[DFT-LDA] WSTe, point defect V_{Te} (q = 0) in a sheet, 48-atom host supercell, chemical potentials taken from the elemental phases (remark: doubtful: it includes the strain energy of another functional's geometry): formation energy = 1.68 eV
[r2SCAN meta-GGA] tetragonal Co4YBaP4 in P4/mmm, point defect V_{Y} (q = 0), 40-atom host supercell, chemical potentials taken from the elemental phases (remark: doubtful: the cells may be in different spin or electronic states, so their differences needn't come from the stated change): formation energy = 2.88 eV
[r2SCAN meta-GGA] hexagonal AlAg2 in P-62m, point defect Ag_{Al} (q = 0) (site 2 of 2), aluminum-rich, 27 atoms/cell (remark: doubtful): formation energy = -0.10 eV
[SevenNet-0 (machine-learned potential)] rhombohedral Y8As4PSe3 in R-3m, point defect O_{i} (q = 0), 32-atom host supercell, chemical potentials taken from the elemental phases: formation energy = -2.90 eV